Simulation summary

Within binary-encounter-Bethe (BEB) theory on G0W0 levels//ωB97X-D3(BJ), gaseous MgH(OMe) (name: hydrido(methoxo)magnesium) (remark: this method missed its lab check) is found to have a maximum total electron-impact ionization cross section of 8.44 Å².
gaseous Ge(O)Me (name: methyloxogermanium) was studied in binary-encounter-Bethe (BEB) theory on G0W0 levels//ωB97X-D3(BJ) (remark: this method missed its lab check), where its maximum total electron-impact ionization cross section equals 8.41 Å².
Within binary-encounter-Bethe (BEB) theory on G0W0 levels//ωB97X-D3(BJ), gaseous nBu (name: butyl radical) (remark: this method missed its lab check) is found to have a maximum total electron-impact ionization cross section of 11.9 Å².
Within binary-encounter-Bethe (BEB) theory on Hartree-Fock orbitals with an ωB97M-V threshold, gaseous TeBr4 (name: tellurium tetrabromide) (remark: this method missed its lab check) is found to have a maximum total electron-impact ionization cross section of 19.8 Å².
gaseous CH3CF2CH3 (name: 2,2-difluoropropane) was studied in binary-encounter-Bethe (BEB) theory on G0W0 levels//ωB97X-D3(BJ) (remark: this method missed its lab check), where its maximum total electron-impact ionization cross section equals 9.74 Å².
Within binary-encounter-Bethe (BEB) theory on G0W0 levels//ωB97X-D3(BJ), gaseous La(NMe2)3 (name: tris(dimethylamido)lanthanum) (remark: not checked against measurements) is found to have a maximum total electron-impact ionization cross section of 33.8 Å² and an electron energy at the peak of the ionisation cross section of 70 eV.
Within binary-encounter-Bethe (BEB) theory on Hartree-Fock orbitals with an ωB97M-V threshold, gaseous AlMe(nBu) (name: butyl(methyl)aluminium) (remark: this method missed its lab check) is found to have a maximum total electron-impact ionization cross section of 17.3 Å².
Within binary-encounter-Bethe (BEB) theory on G0W0 levels//ωB97X-D3(BJ), gaseous PtBr (name: platinum monobromide) (remark: not checked against measurements) is found to have a maximum total electron-impact ionization cross section of 12.1 Å² and an electron energy at the peak of the ionisation cross section of 66 eV.
Within binary-encounter-Bethe (BEB) theory on G0W0 levels//ωB97X-D3(BJ), gaseous Ta(NtBu)(NMe2)2 (name: (tert-butylimido)bis(dimethylamido)tantalum) (remark: not checked against measurements) is found to have a maximum total electron-impact ionization cross section of 38.2 Å² and an electron energy at the peak of the ionisation cross section of 70 eV.
Within binary-encounter-Bethe (BEB) theory on Hartree-Fock orbitals with an ωB97M-V threshold, gaseous AlH(OH2) (name: aquahydridoaluminium) (remark: this method missed its lab check; a structure keeps a stray imaginary mode) is found to have a maximum total electron-impact ionization cross section of 7.38 Å².
gaseous In(iPr)3 (name: triisopropylindium) was studied in binary-encounter-Bethe (BEB) theory on Hartree-Fock orbitals with an ωB97M-V threshold (remark: this method missed its lab check), where its maximum total electron-impact ionization cross section equals 29.3 Å².
gaseous GeH(CF3) (name: hydrido(trifluoromethyl)germanium) was studied in binary-encounter-Bethe (BEB) theory on G0W0 levels//ωB97X-D3(BJ) (remark: this method missed its lab check), where its maximum total electron-impact ionization cross section equals 8.75 Å².